Simulation summary

* PbGe3Si2N8 in Pm, -2.4% uniaxial strain along [010]: PBE mean atomic volume 12.6 A^3/atom
* SrHgF3 in R3c: PBEsol mean atomic volume 18.8 A^3/atom
* BeMg3Hg3Se7 in R3m: SevenNet-0 (machine-learned potential) mean atomic volume 27.2 A^3/atom
* Hf2ZrTiO8 in Pm, +1.5% biaxial strain in the (010) plane: SevenNet-0+D3(BJ) (machine-learned potential) mean atomic volume 11.5 A^3/atom